## NaUP3O11 in P21/c, (010) surface, ending in Na (out of NaO) over O (out of NaO), 2 O, O, O, P, PO, O, U, PO, 2 O, O, O, 2 O, PO, U, O, PO, P, O, O, 2 O, NaO, NaO and 2 O, from the bulk band edges
hybrid DFT (HSE06) results
electron affinity: 3.02 eV

## B₂AsP(100) surface in No. 115, top layer BP, then BAs, from the bulk band edges
hybrid DFT (HSE06) results
electron affinity: 3.89 eV

## SrIr₂P₂(101̄1) surface in No. 154, top layer half a layer of Ir, then P, Ir and P, from the bulk band edges
DFT (r2SCAN) results
electron affinity: 3.84 eV

## AgGaTeS(221) surface in No. 9, top layer AgS, then AgGa₂Te₂S, from the bulk band edges
r²SCAN+rVV10 results
electron affinity: 4.35 eV

## Ga2SnSe4 in Cccm, (010) surface, ending in half a plane of Sn over Se, from the bulk band edges
hybrid DFT (HSE06) results
electron affinity: 3.36 eV

## TiVO4 in P21/c, (11-1) surface, ending in O over TiVO2, from the bulk band edges
r²SCAN+U results
electron affinity: 6.05 eV

## RbCuCl3 in C2/c, (001) surface, ending in Rb over Cl, from the bulk band edges
hybrid DFT (HSE06) results
electron affinity: 4.26 eV

## Rb₂AgCl₃(100) surface in No. 62, top layer Rb, then Cl (out of AgCl), Rb, Cl, Ag (out of AgCl) and Cl, from the bulk band edges
r²SCAN+rVV10 results
electron affinity: 0.89 eV

## CaZrTeO₆(112̄4) surface in No. 163, top layer O, then O and CaZrTeO₂, from the bulk band edges
hybrid DFT (HSE06) results
electron affinity: 3.07 eV

## 1:2 ordered perovskite barium magnesium tantalate(011̄2) surface, top layer half a layer of O, then BaTaO, from the bulk band edges
DFT (r2SCAN) results
electron affinity: 1.87 eV

## RbSn₂Br₅(101) surface in No. 140, top layer half a layer of Br, then Br and Sn, from the bulk band edges
hybrid DFT (HSE06) results
electron affinity: 3.66 eV

## Sr2GaSbO6 in Fm-3m, (100) surface, ending in GaSbO4 over Sr2O2, from the bulk band edges
hybrid DFT (HSE06) results
electron affinity: 3.74 eV